Formula & Symmetry & Case & Theory & a [Å] & c-axis lattice parameter [Å] & Average bond length at the dopant site (6 nearest neighbors) [Å] & Change in average atomic volume [%] \\
\hline
Ni2InBi & P-6m2 & Ge substituting for Bi (site 1 of 2), 1 in 9 & r2SCAN & 5.350 & 8.547 & 2.528 & -1.692 \\